Computed values

With mBJ, we obtain for rhombohedral Li2MnO8V3 [R3m, No. 160] (at 8 GPa) a largest on-site spin moment of 4.167 μ_B.